Simulation summary

When Mg2InSbTe2 (P3m1) (carriers: holes) is calculated with DFT-HSE06, the mh* in the lightest direction (HSE06) is 0.15 m0, the assured valence-band density of states effective mass at the HSE06 level is 0.52 m0, the Nv*K* for holes (HSE06) is 3.5, the assured hole Fermi surface complexity factor (HSE06) is 3.5 and the min[E_VB1(k) − E_VB2(k)] for the top two valence bands near the VBM (HSE06) is 0.28 eV.
We ran DFT-HSE06 on ordered W₀.₅Mo₀.₅Te₂ (P6̄m2) (carriers: holes) and found that its mh* in the lightest direction (HSE06) is 0.50 m0, its HSE06 hole effective mass along the heaviest direction is 0.83 m0, its assured valence-band density of states effective mass at the HSE06 level is 0.39 m0, its Nv*K* for holes (HSE06) is 0.9, its assured hole Fermi surface complexity factor (HSE06) is 0.9 and its min[E_VB1(k) − E_VB2(k)] for the top two valence bands near the VBM (HSE06) is 0.22 eV.
When In₄S₃ (Pnnm) (carriers: holes) is calculated with DFT-HSE06, the mh* in the lightest direction (HSE06) is 0.20 m0, the HSE06 hole effective mass along the heaviest direction is 1.60 m0, the assured valence-band density of states effective mass at the HSE06 level is 0.53 m0, the Nv*K* for holes (HSE06) is 1.7, the assured hole Fermi surface complexity factor (HSE06) is 1.7 and the min[E_VB1(k) − E_VB2(k)] for the top two valence bands near the VBM (HSE06) is 0.06 eV.
We ran DFT-HSE06 on HfLuNb₃O₂₀W₃ (Cmm2) (carriers: holes) and found that its mh* in the lightest direction (HSE06) is 0.21 m0, its assured valence-band density of states effective mass at the HSE06 level is 3.60 m0, its Nv*K* for holes (HSE06) is 33.1, its assured hole Fermi surface complexity factor (HSE06) is 14.4 and its min[E_VB1(k) − E_VB2(k)] for the top two valence bands near the VBM (HSE06) is 0.38 eV.
We ran DFT-HSE06 on Cd3InGa2As3S3 (Pmm2) (carriers: holes) and found that its mh* in the lightest direction (HSE06) is 0.10 m0, its assured valence-band density of states effective mass at the HSE06 level is 0.78 m0, its Nv*K* for holes (HSE06) is 5.0, its assured hole Fermi surface complexity factor (HSE06) is 5.0 and its min[E_VB1(k) − E_VB2(k)] for the top two valence bands near the VBM (HSE06) is 0.39 eV.
We ran DFT-HSE06 on ordered Sn₀.₅Si₀.₅As (P3m1) (carriers: holes) and found that its mh* in the lightest direction (HSE06) is 0.10 m0, its HSE06 hole effective mass along the heaviest direction is 0.84 m0, its assured valence-band density of states effective mass at the HSE06 level is 0.40 m0, its Nv*K* for holes (HSE06) is 2.1, its assured hole Fermi surface complexity factor (HSE06) is 2.1 and its min[E_VB1(k) − E_VB2(k)] for the top two valence bands near the VBM (HSE06) is 0.32 eV.
When ordered Cd₀.₄Zn₀.₆In₀.₂Ga₀.₈AsS (Pmm2) (carriers: holes) is calculated with DFT-HSE06, the mh* in the lightest direction (HSE06) is 0.10 m0, the assured valence-band density of states effective mass at the HSE06 level is 0.58 m0, the Nv*K* for holes (HSE06) is 3.6, the assured hole Fermi surface complexity factor (HSE06) is 3.6 and the min[E_VB1(k) − E_VB2(k)] for the top two valence bands near the VBM (HSE06) is 0.48 eV.
When GePo (P2₁3) (carriers: holes) is calculated with DFT-HSE06, the mh* in the lightest direction (HSE06) is 0.09 m0, the HSE06 hole effective mass along the heaviest direction is 0.09 m0, the assured valence-band density of states effective mass at the HSE06 level is 0.71 m0, the Nv*K* for holes (HSE06) is 23.3, the assured hole Fermi surface complexity factor (HSE06) is 23.3 and the min[E_VB1(k) − E_VB2(k)] for the top two valence bands near the VBM (HSE06) is 0.77 eV.